DFT results

| Formula | Case | Theory | Remark | ETS(covered) − ETS(clean), both relative to the gas phase [eV] |
|---|---|---|---|---|
| dissociation of adsorbed SiH into adsorbed H and Si on Rh(111) with 7.9 preadsorbed CO per nm² | 1.01 nm² cell | rev-vdW-DF2 | this method missed its lab check on clean surfaces' barriers; the barrier may be too high, as the path starts above the reactants' lowest state; the clean surface's value is doubtful | 0.38 |
| conversion of surface-bound H2 to 2 H adatoms on the Ir(111) facet with an EtCp surface density of 1.2 per nm² | 1.61 nm² cell | r2SCAN+rVV10//rev-vdW-DF2 | the same calculation in rev-vdW-DF2 missed its lab check on clean surfaces' barriers; the saddle is mainly another motion than the bond's breaking; the clean surface's cell may differ in width; the clean surface's value is doubtful | 0.03 |
| reaction AlH3(N(CH3)3)* → AlH3* + N(CH3)3* on Al/Ni-terminated NiAl(110) precovered with 8.5 CO per nm² | 0.94 nm² cell | optB88-vdW//rev-vdW-DF2 | the same calculation in rev-vdW-DF2 missed its lab check on clean surfaces' barriers; only an estimate, as no saddle converged; the clean surface's value is doubtful | 1.40 |
| reaction Mo(PhEt)2* + O* → Mo(cyclo[C(CHCH3)CHCHCHCHCH])(PhEt)* + OH* on Mo(110) precovered with 9.1 O per nm² | 1.75 nm² cell, PhEt: ethylbenzene | optB88-vdW//rev-vdW-DF2 | the same calculation in rev-vdW-DF2 missed its lab check on clean surfaces' barriers; it binds differently on the clean surface; the clean surface's cell may differ in width | 1.57 |
| the reaction Si2H6* → SiH3SiH2* + H* on Si-terminated C54-TiSi2(111) precovered with 10.3 Cl per nm² | 1.36 nm² cell | RPBE//rev-vdW-DF2 | the layer has a lower arrangement that the search missed; the barrier may be too high, as the path starts above the reactants' lowest state; the surface itself rearranges; counts from the reactant's rearranged layer; the top may be too high, as its layer is in a higher form than the reactant's; may include a further rebuilding of the surface; it binds differently on the clean surface | 2.35 |
| reaction Ru(EtCp)(dmpd)* → Ru(CH3C(CH)CHC(CH2)CH3)(EtCp)* + H* on Ru(0001) precovered with 5.0 O per nm² | 1.59 nm² cell, dmpd: 2,4-dimethylpentadienyl | RPBE//rev-vdW-DF2 | - | 0.10 |
| fragmentation of surface-bound Al(C2H5)3 into Al(C2H5)2 and C2H5 adsorbates on Al-terminated θ-CuAl2(001) after preadsorption of 4.1 × 10¹⁴ C2H5/cm² | 1.46 nm² cell | RPBE//rev-vdW-DF2 | the layer rearranges into a higher form than its reference, and a lower one may exist; getting through the layer probably has a higher barrier; it binds differently on the clean surface | 1.80 |
| the reaction SiH4* → SiH3* + H* on Si-terminated tetragonal MoSi2(112) precovered with 16.9 Si per nm² | 1.24 nm² cell | RPBE//rev-vdW-DF2 | the layer has a lower arrangement that the search missed; the surface itself rearranges; counts from the reactant's rearranged layer; it binds differently on the clean surface | -0.07 |
| the reaction Si3H8* → SiH3SiH2SiH2* + H* on Si-terminated CoSi2(111) precovered with 16.1 Si per nm² | 1.12 nm² cell | RPBE//rev-vdW-DF2 | the clean surface's value is doubtful | 0.35 |